DFT results

Pb substituting for Ge (Pb$_\text{Ge}$) in MgGeP$_{2}$ (magnesium germanium diphosphide) (No. 122) (dopant: Pb, 25%) was studied in hybrid DFT (HSE06), where its calculated largest E$_{g}$ near the Fermi energy equals 1.779 eV and its calculated HOMO-LUMO energy gap ΔE$_{HL}$ equals 1.779 eV. Experiment gives undoped MgGeP2 (sphalerite, F-43m) a band gap of 2.0 eV.